When gaseous W(OMe)4⁻ (doublet, anion of: tetramethoxotungsten) is calculated with ωB97X-D3(BJ), the zero-point energy is 4.509 eV. We ran HISS on nitrogen substituting for oxygen in amorphous indium gallium zinc oxide (In:Ga:Zn = 2:1:3) (remark: a learned potential made the glass; not checked against measurements, and a related check on crystals missed; a single hole may be bound too weakly) and found that its standard deviation over sites of the effective correlation energy U is 0.38 eV.